DFT results

monoclinic Sr7CrTi6Ir2O24 [Cm, monoclinic] | hybrid DFT (HSE06) (remark: the magnetic order is undecided) | largest atom-resolved magnetic moment: 2.39 Bohr magnetons | spontaneous magnetization: 0.05 T | FM stabilisation energy against the most favourable competing order: -2 meV per magnetic atom